Computed values

With r2SCAN, we obtain for neutral Ar at an interstitial site in SrSn2Te3 [Pmc2_1, #26] (24-atom cell) a largest shift of a host atom of 0.576 Å. Calculations on In2Ga5P7 [Cm, #8] with LDA yield a calculated widest gap near the Fermi level of 1.110 eV and a calculated gap between filled and empty levels of 1.110 eV. Calculations on a (101) film of RhSn2 (about 11 Å thick, with Ga for the outermost Sn) with HSE06 yield a density of states within about 0.2 eV of the Fermi level of 0.421 states/eV per atom. With HSE06, we obtain for the (100) surface of YTaN2O [Pnma] (11.4 Å film) a surface energy of 1.55 J/m2. Calculations on a (110)-oriented PbCO2Cl surface [C2/m, #12] (12.4 Å film) with HSE12s yield an ionization potential of 7.66 eV. Calculations on TaIr3 [R-3m, #166] with PBEsol yield a density of states within about 0.4 eV of the Fermi level of 0.409 states/eV per atom. With SG4, we obtain for Zr5AlSn3 [P63/mcm] a density of states within about 0.4 eV of the Fermi level of 0.670 states/eV per atom. Calculations on HfTa2MoC4 [I-4m2] with PBEsol+DMFT yield a largest lasting moment of a d shell in the paramagnet of 0.183 μB and a largest instantaneous moment of a d shell of 1.744 μB.